Simulation summary

Within HSE, titanium substituting for hafnium (TiHf) in zircon-type HfSiO4 (most stable configuration of each charge state) (remark: not checked against measurements) is found to have a ΔV_rel (q = -2, EF = EV) of 6.8 Å³ and a trace of the relaxation volume tensor for q = -2, EF at the CBM of -1.1 Å³.
Boron substituting for silicon (BSi) in alpha-quartz SiO2 (P3221) (most stable configuration of each charge state) was studied in HSE (remark: not checked against measurements), where its ΔV_rel (q = -1, EF = EV) equals -15.4 Å³, its trace of the relaxation volume tensor for q = -1, EF at the CBM equals -32.3 Å³, its sensitivity of the defect formation energy to biaxial tensile strain in the (001) plane, charge state -1, electron chemical potential at the VBM equals 48 meV/%, its rate of change of the formation energy with uniaxial-stress tensile strain along [100], q = -1, Fermi energy at the valence band edge, lowest value over orientations equals 7 meV/% and its max. dE_f/dε over orientations (uniaxial stress ∥ [100], tensile ε > 0, q = -1, EF = E_VBM) equals 31 meV/%.
Within r²SCAN, interstitial hydrogen (H(i)) in Ru (at the lowest point of the migration energy curve) (remark: the same calculation in PBEsol missed its lab check) is found to have a V_rel of 2.2 Å³.
Within r²SCAN, zinc substituting for germanium (ZnGe) in rutile GeO2 (P42/mnm) (most stable configuration of each charge state) (remark: not checked against measurements) is found to have a ΔV_rel (q = -1, EF = EV) of 5.5 Å³ and a trace of the relaxation volume tensor for q = -1, EF at the CBM of -2.7 Å³.